First-principles data

[GGA-PBEsol] α-cristobalite SiO2(101) surface with 4.9 single silanol groups per nm², band of the Si-O stretch of OH bonded to Si (mixed with the motion of the slab's own bonds; the highest in wavenumber of 3 such; one mode per cell) at the reacting site after the step O-H* + SiPh(OMe)3 → O-SiPh(OMe)2* + MeOH, cell area 1.6 nm² (remark: not checked against measurements; another conformer than in r2SCAN+rVV10; the product may have lower forms; rough, from few k-points): infrared band strength per cell, summed over the two in-plane axes = 40 km/mol